- SrAuO2 in C2/m: PBE0 calculated least direct gap 3.84 eV, calculated band gap with spin-orbit coupling 3.70 eV, density 8.30 g/cm³
- Co10Ge3O16 in R-3m: r²SCAN+U+rVV10 calculated least direct gap 2.44 eV
- CaZnSe2 in Pmn2_1: HSE06 calculated least direct gap 2.56 eV
- Ca2Ti3O8 in C2/m: HSEsol calculated least direct gap 4.69 eV, density 3.76 g/cm³, energy above competing phases 2 meV/atom
- Y2TeO6 in P212121: HSE06 calculated least direct gap 5.30 eV
- cubic K2LiAlF6 in Fm-3m: HSE06 calculated least direct gap 10.36 eV
- AgMgInTe3 in Cm: HSE06 calculated least direct gap 1.20 eV
- AgCd2InS4 in Cm: r²SCAN+rVV10 calculated least direct gap 0.57 eV